Calculated properties

Within GW (G0W0 from PBE), hexagonal lanthana [No. 164] is found to have a calculated Eg^dir of 5.790 eV. As measured, La2O3 (C-form, Ia-3) has an optical gap of 5.6 eV (film, onset of strong absorption, UV absorption edge).
Within DFT-LDA, Al4PAs3 [R3m] is found to have a hole effective mass mh* harmonically averaged over directions of 0.269 m_e.
defect chalcopyrite zinc thiogallate was studied in HSE06@PBE, where its calculated Eg^dir equals 3.527 eV.
Within GFN1-xTB (tight binding), InGa₂P₃ [No. 156] is found to have a V/N of 23 Å³/atom.